The reaction [C2H3O2]* + Ru(cymene)(chd) → [C2H3O2]Ru(cymene)* + chd (Ru(cymene)(chd) = (1,3-cyclohexadiene)(p-cymene)ruthenium) at a full inhibitor layer of acetic acid (bound by AcOH + OH* → C2H3O2* + H2O; 3.4 per nm²), less one molecule per cell, on amorphous SiO2 with 4.1 OH per nm² (1.45 nm² cell, gas at 10 Pa) was studied in transition-state theory on optB88-vdW//r²SCAN+rVV10 (remark: not checked against measurements; from a constrained structure, not a true saddle; one patch of a glass that a learned potential made; the slab has a lower form; the true top may be higher; with estimated vibrations), where its log10 of the net rate per site in s⁻¹ at 150 °C, for this reaction in the absence of competing ones equals -24.1, its log10 of the net rate per site in s⁻¹ at 250 °C, for this reaction in the absence of competing ones equals -20.0 and its log10 of the net rate per site in s⁻¹ at 350 °C, for this reaction in the absence of competing ones equals -17.2.
Within transition-state theory on optB88-vdW//r²SCAN+rVV10, the reaction HfCl4 → HfCl3* + Cl* at a full inhibitor layer of N,N-dimethylaniline (bound by PhNMe2 → C8H10N* + ½ H2; 1.9 per nm²), less one molecule per cell, on Ru (0001), bare (A = 1.57 nm², P = 10 Pa) (remark: not checked against measurements; from a constrained structure, not a true saddle; the product can fall back, so it assumes a further step that takes 1 s; with estimated vibrations) is found to have a log10 of the net rate per site in s⁻¹ at 150 °C, for this reaction in the absence of competing ones of -1.1, a log10 of the net rate per site in s⁻¹ at 250 °C, for this reaction in the absence of competing ones of -0.8 and a log10 of the net rate per site in s⁻¹ at 350 °C, for this reaction in the absence of competing ones of -0.6.
Within transition-state theory on optB88-vdW//r²SCAN+rVV10, the reaction N-H* + Ru(C6H6)(chd) → N-Ru(C6H6)(chd·H)* (Ru(C6H6)(chd) = (benzene)(1,3-cyclohexadiene)ruthenium) at a full inhibitor layer of acetic acid (bound by AcOH + NH2* → C2H3O2* + NH3; 4.3 per nm²) on amorphous Si3N4 surface with 4.3 NH2 nm⁻² and 4.3 NH nm⁻² (A = 1.16 nm², P = 10 Pa) (remark: not checked against measurements; a spectator ligand has slipped on or left its metal; its edge-sharing tetrahedra may be unusually reactive; one patch of a glass that a learned potential made; the product can fall back, so it assumes a further step that takes 1 s; the slab has a lower form; with estimated vibrations) is found to have a log10 of the net rate per site in s⁻¹ at 150 °C, for this reaction in the absence of competing ones of -23.6, a log10 of the net rate per site in s⁻¹ at 250 °C, for this reaction in the absence of competing ones of -22.0 and a log10 of the net rate per site in s⁻¹ at 350 °C, for this reaction in the absence of competing ones of -20.9.
Within transition-state theory on HSE06-D3(BJ)//r²SCAN+rVV10, the reaction Hf(NEtMe)4 → HfC12H32N4(H)* (in which the surface's O-H bond parts, with what it took from the surface in brackets; Hf(NEtMe)4 = tetrakis(ethylmethylamido)hafnium) on amorphous Al2O3 with 7.2 OH/nm² (A = 2.22 nm², P = 10 Pa) (remark: r2SCAN+rVV10 missed its lab check on sticking probabilities; includes a surface proton's move; no saddle was found; one patch of a glass that a learned potential made; the product can fall back, so it assumes a further step that takes 1 s; the slab has a lower form) is found to have a log10 of the net rate per site in s⁻¹ at 150 °C, for this reaction in the absence of competing ones of 4.1, a log10 of the net rate per site in s⁻¹ at 250 °C, for this reaction in the absence of competing ones of 4.0, a log10 of the net rate per site in s⁻¹ at 350 °C, for this reaction in the absence of competing ones of 1.1 and a log10 of the net rate per site in s⁻¹ at 450 °C, for this reaction in the absence of competing ones of -1.5.
The reaction Mo(NMe2)4 → C8H23MoN4* + H* (by C-H scission; Mo(NMe2)4 = tetrakis(dimethylamido)molybdenum) at a full inhibitor layer of acetylacetone (enol) (bound by Hacac → C5H7O2* + ½ H2; 2.7 per nm²), less one molecule per cell, on bare W(110) (1.48 nm² cell, gas at 10 Pa) was studied in transition-state theory on rev-vdW-DF2//r²SCAN+rVV10 (remark: not checked against measurements; an unconfirmed saddle; assumes that the H is carried off; its electronic state is in doubt; with estimated vibrations), where its log10 of the net rate per site in s⁻¹ at 150 °C, for this reaction in the absence of competing ones equals -1.7, its log10 of the net rate per site in s⁻¹ at 250 °C, for this reaction in the absence of competing ones equals -2.5 and its log10 of the net rate per site in s⁻¹ at 350 °C, for this reaction in the absence of competing ones equals -3.1.